First-principles data

* AgGaSeTe in I212121: DFT-LDA theoretical gap between filled and empty levels 0.117 eV
* RbNbAsO5Cl in P4/nmm, Zr-on-Nb substitution (ZrNb), 1-in-4 replacement: vdW-DF-cx theoretical gap between filled and empty levels 0.951 eV
* KCd2Zn2As3 in R-3m: MS-B86bl theoretical gap between filled and empty levels 0.021 eV
* ordered InP0.125As0.875 in Cm, Se-on-As substitution (SeAs) (site 4 of 7), 1-in-21 replacement: DFT-LDA theoretical gap between filled and empty levels 0.000 eV
* Sc3Cu in Pnma, Zn substituting for Cu, 1 in 8: HSE06 hybrid DFT theoretical gap between filled and empty levels 0.000 eV
* ZrPtSSe3 in Pm, neutral Pt on the Zr site (PtZr), 24-atom simulation cell: rVV10 theoretical gap between filled and empty levels 0.120 eV
* kesterite Cu2ZnGeS4, Te-on-Cu substitution (TeCu) (site 2 of 2), 1-in-8 replacement: HSE06 hybrid DFT theoretical gap between filled and empty levels 0.881 eV, net spin moment of the cell 1 μB, largest spin moment on one atom 0.312 μB
* Sr2IrNiO6 in I4/m, La substituting for Sr, 1 in 8: r2SCAN+rVV10 theoretical gap between filled and empty levels 0.000 eV